DFT results

the C-doped Σ11(332)[1-10] symmetric tilt grain boundary in bcc W (interstitial site, solute coverage 4.25 atoms/nm²) was studied in r2SCAN + Landauer transport (remark: this method missed its lab check on pure metals' clean boundaries; the functionals differ widely on the added resistance; may not be converged), where its ΔRA relative to the clean boundary equals -0.12 fΩ m², its RA equals 1.63 fΩ m², its mean electron reflectivity equals 57.7 % and its G/A (Landauer) equals 0.3546 ×10¹⁵ S/m².

Within PBEsol + Landauer transport, Si solute at the Σ13(510)[001] symmetric tilt grain boundary of fcc Cu (on Cu sites, solute coverage 3.07 atoms/nm²) (remark: the same calculation in r2SCAN missed its lab check on pure metals' clean boundaries; may not be converged) is found to have a ΔRA relative to the clean boundary of 0.143 fΩ m², a RA of 0.254 fΩ m², a mean electron reflectivity of 22.4 % and a G/A (Landauer) of 0.8797 ×10¹⁵ S/m².

Si solute at the Σ13(510)[001] symmetric tilt grain boundary of fcc Al (on Al sites, solute coverage 2.46 atoms/nm²) was studied in LAK + Landauer transport (remark: the same calculation in r2SCAN missed its lab check on pure metals' clean boundaries; may not be converged), where its ΔRA relative to the clean boundary equals -0.016 fΩ m², its RA equals 0.289 fΩ m², its mean electron reflectivity equals 29.2 % and its G/A (Landauer) equals 1.012 ×10¹⁵ S/m².

Ag-doped Σ5 (310)[001] symmetric tilt grain boundary in fcc Ir (on Ir sites, solute coverage 4.28 atoms/nm²) was studied in r2SCAN + Landauer transport (remark: this method missed its lab check on pure metals' clean boundaries; the solute changed the boundary's structure; may not be converged), where its ΔRA relative to the clean boundary equals 0.024 fΩ m², its RA equals 0.813 fΩ m², its mean electron reflectivity equals 62.4 % and its G/A (Landauer) equals 0.7678 ×10¹⁵ S/m².

Within r2SCAN + Landauer transport, Ni at the (21-31) twin boundary in hcp Ru (substituting for Ru, 1.07 solute atoms per nm²) (remark: this method missed its lab check on pure metals' clean boundaries; may not be converged) is found to have a ΔRA relative to the clean boundary of 0.021 fΩ m², a RA of 0.789 fΩ m², a mean electron reflectivity of 54.5 % and a G/A (Landauer) of 0.6908 ×10¹⁵ S/m².

Within r2SCAN + Landauer transport, substitutional P on the Ru site at the Σ7(321)[-111] symmetric tilt grain boundary in CsCl-type RuAl (solute coverage 3.0 atoms/nm²) (remark: this method missed its lab check on pure metals' clean boundaries; the solute changed the boundary's structure; may not be converged) is found to have a ΔRA relative to the clean boundary of 0.5 fΩ m², a RA of 1.62 fΩ m², a mean electron reflectivity of 68.9 % and a G/A (Landauer) of 0.4253 ×10¹⁵ S/m².

the (101) twin boundary in MnP-type NiSi with interstitial nitrogen (solute coverage 0.99 atoms/nm²) was studied in LAK + Landauer transport (remark: the same calculation in r2SCAN missed its lab check on pure metals' clean boundaries; a lower structure may exist; may not be converged), where its ΔRA relative to the clean boundary equals 0.75 fΩ m² and its RA equals 2.50 fΩ m².

Within r2SCAN + Landauer transport, Ru at the Σ5 (001) twist grain boundary in bcc Mo (substituting for Mo, 2.01 solute atoms per nm²) (remark: this method missed its lab check on pure metals' clean boundaries; may not be converged) is found to have a ΔRA relative to the clean boundary of 0.080 fΩ m², a RA of 1.20 fΩ m², a mean electron reflectivity of 59.7 % and a G/A (Landauer) of 0.4981 ×10¹⁵ S/m².